| Crystal | Case | Theory | Remark | In 3d core-level binding energy shift relative to the In average in the defect-free film [eV] |
|---|---|---|---|---|
| a-InGaZnO4 (cooling rate 3 K/ps) | In atom (neighbours O at 2.08, 2.12, 2.22 and 2.55 Å; H at 1.73 Å; nearest metal Zn at 3.09 Å; 1.73 Å from the defect) at an O vacancy holding two H (charge 0; as two H on metals; the missing O was bonded to 1 In, 1 Ga and 1 Zn; nearest metals Zn at 2.1 Å, In at 2.1 Å, Zn at 2.7 Å, Ga at 3.0 Å and Ga at 3.1 Å) | LAK ΔSCF on r2SCAN geometries | not checked against measurements; a learned potential made the glass | -0.01 |